First-principles data

Formula	Symmetry	System	Theory	Density of states within about 0.4 eV of the Fermi level [states/eV per atom]
tetragonal CuAg3Au12	P4/mmm, #123	neutral Ag_i, 32 atoms/cell	r2SCAN+SOC	0.266